crystal; space group; system; functional; remark; result
CuC₃NH₄I; -; neutral nitrogen on the carbon site (next to 1 H) in a sheet, 40-atom cell; DFT (PBEsol); -; "net μ_spin per cell 1 μ_B; largest local magnetic moment (spin contribution) 0.198 μ_B"
Mg3MoN4; C2/m; neutral N vacancy (site 2 of 3), 48-atom cell; DFT (PBEsol); -; net μ_spin per cell 0.999 μ_B
cubic ordered In₀.₁₂₅Ga₀.₇₅Al₀.₁₂₅N; F-43m; neutral copper interstitial, 32-atom cell; hybrid DFT (HSE06); doubtful; "net μ_spin per cell 0.250 μ_B; largest local magnetic moment (spin contribution) 0.012 μ_B"
tetragonal cadmium indate; I4₁/amd; platinum substitutional on indium, 1 in 8; hybrid DFT (HSE06); doubtful; "net μ_spin per cell 0.250 μ_B; largest local magnetic moment (spin contribution) 0.115 μ_B"
tetragonal Cs2 I4 Mg1; I4/mmm; neutral magnesium vacancy, 35-atom cell; r2SCAN+rVV10; doubtful: the moment doesn't fit the electron count, so bands are partly filled on this k-mesh; "net μ_spin per cell 1.5 μ_B; largest local magnetic moment (spin contribution) 0.284 μ_B"
rhombohedral gallium(II) sulfide; R-3m; germanium substitutional on gallium, 1 in 14; DFT (LDA); doubtful: the moment doesn't fit the electron count, so bands are partly filled on this k-mesh; "net μ_spin per cell 0.697 μ_B; largest local magnetic moment (spin contribution) 0.084 μ_B"
pseudowollastonite-type strontium metasilicate; -; silver substitutional on strontium (site 2 of 2), 1 in 6; r2SCAN+D3(BJ)-ATM; -; "net μ_spin per cell 1 μ_B; largest local magnetic moment (spin contribution) 0.497 μ_B"
tetragonal Mg3 Rh1 Sc4; P4/mmm; neutral scandium vacancy (13-fold site), 32-atom cell; DFT (LDA); doubtful: a missing or small moment may come from starting with too little spin, or none; "net μ_spin per cell 0.006 μ_B; largest local magnetic moment (spin contribution) 0.001 μ_B"